First-principles data

Compound; Space group; System; Functional; Remark; Result; measured
CaAs2; P2_1/m; -; LDA; doubtful: it includes the strain energy of another functional's geometry; formation energy -0.79 eV per atom; -
ordered Ga0.5Al0.5As; P3m1; +0.5% (0001) biaxial strain; r2SCAN0; -; computed band gap 2.40 eV; -
ZrO2; Pca21; +2.4% shear strain between [001] and [010]; r2SCAN; -; static dielectric constant 26.0; unstrained ZrO2 (phase not stated): static permittivity = 25
PtAu2; P-3m1; -; HISS; -; volume 16.5 Å³ per atom; -
YAgAu2; P4/mmm; -; PBEsol; -; volume 19.6 Å³ per atom; -
Ni2PdS4; Cmmm; pressure: 12 GPa; optB88-vdW; -; volume 14.3 Å³ per atom; -
Cr2Ni; Fmmm; -; PBEsol; -; bulk modulus 269 GPa; -
TiHfO4; I41/a; -; PBEsol; without LO-TO splitting; highest zone-center phonon frequency 771 cm⁻¹; -
Sr2AuN; R-3m; -; r2SCAN; -; formation energy -0.75 eV per atom; -
Be2Cd2S3Te; R3m; -; revTPSS; -; hole mass (harmonic mean over directions) 0.375 m_e; -
RbBiSTe; R3m; at the lattice parameters of CsBiSTe; HSE06; -; computed band gap 1.99 eV; -
GaB2NSb2; P3m1; -; rSCAN; -; volume 16.3 Å³ per atom; -